Computed values

zinc-blende GaAs (F-43m), P on Ga's site, charge +1, spin 1/2, about C3v symmetry, nucleus: As with 4 Ga at 2.45 Å, 7.99 Å from the atom with the most spin, mean of 6 alike by DD-PBE0 on HSE06 geometries (remark: rough, as it's sensitive to the k-mesh) → C_Q(⁷⁵As) 6.18 MHz